Calculations on EtSH adsorbed on GaN(0001), with three F for every four top Ga atoms (undissociated, 0.95 molecules/nm²) with r²SCAN+rVV10 (remark: not checked against measurements; the slab has an unscreened polarization field; a bond of the surface opens) yield an adsorption energy (negative if bound) of -1.91 eV.
With RPBE-D3//r²SCAN+rVV10, we obtain for ClF$_3$ adsorption on clean P6_3mc ZnO(10$\bar{1}$0) (undissociated, 0.75 molecules/nm²) (remark: not checked against measurements; at best metastable, as a reacted form is lower in r2SCAN+rVV10) an adsorption energy (negative if bound) of -1.82 eV.
With RPBE//rev-vdW-DF2, we obtain for SiH$_2$I$_2$ adsorbed on the Si-terminated Mo$_3$Si(110) surface pre-covered by 7.4 Br nm⁻² (in-plane cell area 1.35 nm²) (remark: the same calculation in rev-vdW-DF2 missed its lab check on clean surfaces) an adsorption energy (negative if bound) of 0.29 eV.
Calculations on Al(N(CH$_3$)$_2$)F$_2$ adsorbed on Al-terminated NiAl(100) with r²SCAN+rVV10//rev-vdW-DF2 (remark: the same calculation in rev-vdW-DF2 missed its lab check) yield an adsorption energy (negative if bound) of -3.38 eV and a formation energy (against Al(s), CH4(g), NH3(g), HF(g) and H2(g)) of -4.17 eV.
With RPBE//rev-vdW-DF2, we obtain for O$_2$ on CH$_2$CHCH$_2$-precovered Rh(211) (2.8 CH$_2$CHCH$_2$/nm²) (in-plane cell area 1.07 nm²) (remark: the same calculation in rev-vdW-DF2 missed its lab check on clean surfaces) an adsorption energy (negative if bound) of -1.02 eV.
With HSE06-D3//r²SCAN+rVV10, we obtain for adsorbed N$_2$ on hydroxylated bixbyite-type In$_2$O$_3$(111), 3.4 bridging OH/nm² (undissociated, 0.56 molecules/nm²) (remark: not checked against measurements) an adsorption energy (negative if bound) of -0.21 eV.
With RPBE-D3//r²SCAN+rVV10, we obtain for SiH3(NiPr2) adsorbed on fluorinated anatase TiO2(101), with 5.2 terminal F and 5.2 bridging F per nm² (coverage 0.86 per nm², intact) (remark: not checked against measurements; the gap nearly closes, so it's sensitive to the cell and method) an adsorption energy (negative if bound) of -0.84 eV.
Calculations on Ru(C2H5)Cp(CO)2 adsorbed on Ru(10-15) precovered with 11.8 H per nm² (in-plane cell area 1.69 nm²) with RPBE//rev-vdW-DF2 (remark: the same calculation in rev-vdW-DF2 missed its lab check on clean surfaces) yield an adsorption energy (negative if bound) of 0.68 eV.